DFT results

LDA run on ScMnCu4 (F-43m) finished: shear elastic modulus = 57 GPa, modulus of elasticity = 151 GPa
r²SCAN run on ZnBe3Te4 (P3m1) finished: electronic dielectric permittivity ε_el (r2SCAN meta-GGA) = 7.04